amorphous In-Ga-Zn oxide (In:Ga:Zn = 10:1:1), In atom (with a share of the trapped electrons; neighbours O at 2.00, 2.17, 2.30 and 2.65 Å; nearest metal In at 2.88 Å; 4.3 Å from the defect) at interstitial H (charge -1; as a hydroxyl; nearest metals In at 2.7 Å, In at 2.8 Å, In at 2.8 Å, In at 3.0 Å and In at 3.0 Å); r2SCAN ΔSCF (remark: not checked against measurements; a learned potential made the glass; metals trap two of the electrons, and in HSE06 such forms are almost never as stable as charge +1; includes a lasting rearrangement of the glass; without the cell's charged background, about 0.2 eV higher per unit of positive charge); In 3d XPS binding energy shift vs. the mean over In atoms in the defect-free film -0.07 eV
wurtzite GaN in P63mc, As on N's site next to As on N's site, charge +1, spin 1/2, about Cs symmetry, nucleus: As with 4 Ga at 2.28 to 2.34 Å, part of the defect and with the most spin, mean of 2 alike; r2SCAN on HSE06 geometries (remark: the isotropic part lacks core polarization; in a test radical the isotropic part was over 25% off the all-electron value); isotropic hyperfine coupling to arsenic-75 150 MHz; axial hyperfine interaction parameter b for ⁷⁵As (where A∥ = a + 2b) 111 MHz
Os in P63/mmc, Ga on Os's site; r2SCAN meta-GGA (remark: not checked against measurements); solution energy of Ga relative to bulk Ga 0.82 eV
the reaction Mo((CH3)3CN)2(N(CH3)2)2* → Mo((CH3)3CN)2(CH3NCH2)(N(CH3)2)* + H* on Si-terminated tetragonal MoSi2(112) precovered with 1.8 (CH3)3CN per nm², 1.65 nm² cell; harmonic transition-state theory on r2SCAN+rVV10//rev-vdW-DF2 (remark: the same calculation in rev-vdW-DF2 missed its lab check on clean surfaces' barriers; the barrier may be far too high, as the path may not begin at the reactant's lowest pose; the surface itself rearranges; only an estimate, as no saddle converged; may be too fast, as any rise to the separated fragments isn't counted); log10 γ (reaction probability per gas-phase collision with the surface, no blocking by the layer, 300 °C) -1.7
hexagonal tantalum nitride in P-6m2, vacancy-mediated migration of Mn, substituting for N, as a complex with a vacant N site; r2SCAN meta-GGA (remark: not checked against measurements); binding energy of the solute–vacancy pair (positive values mean binding) 0.93 eV
InAs in F-43m, in shear on (110) along [1-10], other stresses relaxed; r2SCAN meta-GGA (remark: not checked against measurements; another distortion may set in much earlier); shear strain (engineering) at peak stress 42 %
tetragonal niobium phosphide in I4_1md, free-standing (112) slab, 0.66 nm thick,, [1-10] transport at 300 K, asymmetrically terminated film of 6 atomic planes, Nb-terminated top side decorated with ordered H adatoms at an areal density of 3.4 nm⁻²; PBEsol on rescaled r2SCAN geometries (remark: not checked against measurements); width-normalised Sharvin conductance G_Sh/W 2.68 G₀/nm; Sharvin conductance per unit area 0.319 ×10¹⁵ S/m²; (G_bal/A)/(G_bal/A)_bulk 4.43; conductivity relative to bulk at the same constant relaxation time 1.83
bare r-TiO2(110) (r = rutile), ligand transfer O* + SiF4 → O-SiF3* + F*, which hands F to a top Ti atom (originally bonded to 5 O), in-plane supercell area: 1.15 nm2; r2SCAN+rVV10 (remark: not checked against measurements; sensitive to the slab's thickness); activation energy from the adsorbed state 0.38 eV; saddle-point energy relative to the separated reactants -0.33 eV; reverse activation barrier, E_a,rev 1.29 eV; E_a,overall (largest rise from any state to a later one) 0.38 eV